DFT results

Compound & Space group & System & Functional & Remark & Result \\
\hline
HfWIn₄ & F4̄3m, no. 216 & - & r²SCAN & - & DOS within ~0.2 eV of EF 0.781 states/eV per atom \\
Heusler TiCo2Al & Fm-3m & +1% uniaxial strain along [110] & SevenNet-l3i5 (machine-learned potential) & - & minimum optical phonon frequency ω_min at the Γ point (imaginary modes negative) 148.0 cm-1 \\
Sc₂InAlN₄ & Pm, no. 6 & - & MS2 & - & calculated energy gap 2.0 eV \\
LaLuCo2Si2 & Imma & +2.4% uniaxial strain along [100] & HSE06 & doubtful & calculated Eg^dir 0.530 eV \\
Al₄GeHfO₁₀ & Amm2, no. 38 & - & HSE06 & - & calculated energy gap 5.9 eV \\
Cu₃MoAs₂ & P4̄m2, no. 115 & - & PBEsol & - & cell volume per atom 14 Å^3/atom \\
MgZrRuRh & F-43m & - & HSE06 & - & bulk modulus 166 GPa \\
Zn2Ge2P3Sb & C2 & - & r²SCAN & - & harmonic average of the effective mass of holes over crystal directions 0.183 m_e \\